{"formula": "alpha-SnO", "xc": "SevenNet-0 (machine-learned potential)", "remark": "doubtful: it includes the strain energy of another functional's geometry", "energy relative to the Cmc21 phase [meV/atom]": -109.2}
{"formula": "rhombohedral Al₂O₃", "sg": "R3̄", "xc": "rSCAN", "energy relative to the Cmc21 phase [meV/atom]": -20.94}
{"formula": "tetragonal TiTaO₄", "sg": "I4₁md", "xc": "r2SCAN meta-GGA", "remark": "doubtful: it includes the strain energy of another functional's geometry", "energy relative to the Cmc21 phase [meV/atom]": -174.0}